DFT results

compound, space group, case, theory, remark, result, measured
SiGe, Cm, "(010) surface, 7.9 Å film, hydrogen-capped", HSE06@PBE, -, computed energy band gap 1.83 eV, "Si0.5Ge0.5 (alloy, amorphous): optical gap = 1.43 eV (film, hydrogenated a-Si,Ge:H, about 50 at.% Ge, magnetron sputtered, Tauc plot)"
BeZn3Se4, #215, -, DFT (r2SCAN), -, polycrystalline longitudinal sound velocity 4.753 km s⁻¹; transverse sound velocity vt of the polycrystalline aggregate 2.615 km s⁻¹; elastic Debye temperature θD 313.3 K, -
RhNi4Cu4, I4/mmm, "(001) surface, 7.0 Å film", WC, doubtful, magnetic moment per atom 0.17 μB/atom, -
Ti5Nb3C2N6, Pm, "Sb substituting for Nb (next to 1 C and 5 N), 1 in 6", BEEF-vdW, doubtful: it includes the strain energy of another functional's geometry, substitutional energy 6.02 eV, -
HfTiSiGe, #11, -, DFT (r2SCAN), -, average DOS within approximately ±0.2 eV of the Fermi level 0.367 states/eV per atom, -
CuSn2Sb3, #9, "lead dopant on a tin site (PbSn) (site 2 of 2), substituted fraction x = 1/12", DFT-LDA, -, average DOS within approximately ±0.4 eV of the Fermi level 0.181 states/eV per atom, -
Lu2O2Se, #194, "(11-20) facet, 3.7 Å thick", SCAN+rVV10, -, "computed direct gap Eg,dir 2.882 eV", -
FrSnAs, #186, "(10-10) facet, 11.0 Å thick", r2SCAN+rVV10+SOC, doubtful: it includes the strain energy of another functional's geometry, surface energy per unit area 0.55 J m⁻², -
Hf2ZnSi, -, "(010) film, about 9 Å thick (on the ordered crystal's own axes)", hybrid DFT (HSE06), -, average DOS within approximately ±0.2 eV of the Fermi level 0.627 states/eV per atom, -
V4C3, #65, "neutral interstitial hydrogen (H_{i}), 28-atom supercell", hybrid DFT (HSE06), -, average DOS within approximately ±0.4 eV of the Fermi level 0.405 states/eV per atom, -
double perovskite LiLa2SbO6, -, "neutral lithium vacancy (VLi), 40-atom supercell", DFT (r2SCAN), -, average outward breathing displacement of the defect's nearest neighbours 0.073 Å; largest host-atom relaxation distance 0.101 Å, -
Ti4InBiN2, P-6m2, "(11-20) surface, 4.8 Å film", hybrid DFT (HSE06), -, computed energy band gap 0.00 eV, -
Nb5Ni4P4, #2, "antimony dopant on a phosphorus site (SbP), substituted fraction x = 1/8", hybrid DFT (HSE06), -, average DOS within approximately ±0.4 eV of the Fermi level 0.309 states/eV per atom, -
WRh3, #194, "lanthanum dopant on a tungsten site (LaW), substituted fraction x = 1/6", DFT (r2SCAN), -, "lattice parameter a 5.511 Å; cell parameter along the c axis 4.414 Å; ⟨dNN⟩ (dopant site, 12-fold coordination) 2.828 Å; relative change in volume per atom 3.356 %", -
MgVGe, P4/nmm, "(100) surface, 7.6 Å film", hybrid DFT (HSE06), doubtful: it includes the strain energy of another functional's geometry, surface energy per unit area 1.59 J m⁻², -
CdHg4SSe4, #44, "(010) facet, 4.3 Å thick", HSE12s, -, E_vac − E_CBM 4.02 eV, -
TaSn2, #140, "(101) facet, 4.3 Å thick", r2SCAN+SOC, "doubtful: the cells may differ in a second way, such as a distortion that only some of them made, so their differences needn't come from the stated change", average DOS within approximately ±0.2 eV of the Fermi level 0.698 states/eV per atom, -
Sc2HfIr3, #123, "(110) facet, 8.8 Å thick", vdW-DF3-opt2, -, electron work function 4.44 eV, -
ordered Zr0.4Ti0.6N, #71, -, PET-OMat-S (machine-learned potential), -, volume 10.7 Å3/atom, -
InTeS2, #166, "(11-20) facet, 7.5 Å thick", TASK, "doubtful: the k-mesh, or the interpolation on it, may be too coarse", average DOS within approximately ±0.2 eV of the Fermi level 0.252 states/eV per atom, -
Au6Ag5Sn, #12, "(010) facet, 13.1 Å thick", DFT (r2SCAN), -, nearest-neighbor distance averaged over all atoms 2.833 Å; z_max − z_min of the slab's atomic positions 11.73 Å; smallest interatomic separation 2.777 Å, -
CoGa2, Fddd, "Ni substituting for Co, 1 in 12", r2SCAN+rVV10, -, average DOS within approximately ±0.4 eV of the Fermi level 0.538 states/eV per atom, -
La2BiO2, I4/mmm, "Na substituting for La, 1 in 10", r2SCAN+SOC, -, average DOS within approximately ±0.4 eV of the Fermi level 0.159 states/eV per atom, -
ilmenite ZnSnO3, -, "copper dopant on a tin site (CuSn), substituted fraction x = 1/8", DFT (PBEsol), -, net spin magnetisation per cell 1 μ_B; maximum atom-resolved spin moment 0.451 μ_B, -
Ti4Pt3NiGe4, Amm2, -, hybrid DFT (HSE06), -, computed largest eigenvalue gap in the neighborhood of the Fermi level 1.111 eV; computed HOMO-LUMO gap 1.111 eV, -
InGa2AlAs4, #38, "neutral gallium on the arsenic site (GaAs) (next to 2 Ga and 2 In), 64-atom simulation cell, with respect to the elemental phases", DFT-LDA, doubtful: it includes the strain energy of another functional's geometry, formation energy E_f 1.85 eV, -
SrCuMnSe3, #11, "(010) facet, 5.9 Å thick", HISS, doubtful: this k-mesh is coarse for a metal, electron work function 4.56 eV, -
Cd2ZnWO6, #14, "(010) facet, 11.0 Å thick", DFT (r2SCAN), -, surface energy per unit area 0.91 J m⁻², -
C-type Lu2Si2O7, -, "tantalum dopant on a lutetium site (TaLu), substituted fraction x = 1/6", DFT (PBEsol), -, net spin magnetisation per cell 2 μ_B, -
SrV2O6, #15, "(001) facet, 8.4 Å thick", PET-OMat-S (machine-learned potential), -, surface energy per unit area 0.41 J m⁻², -
IrRhZn4Si2, #187, "(11-20) facet, 6.0 Å thick", PET-MAD-S 1.6 (machine-learned potential), doubtful: the cell's symmetry or starting geometry may have kept it from a lower structure, surface energy per unit area 1.48 J m⁻², -
CaZrTeO6, #149, "nitrogen dopant on an oxygen site (NO), substituted fraction x = 1/18", AM05, -, net spin magnetisation per cell 1 μ_B; maximum atom-resolved spin moment 0.556 μ_B, -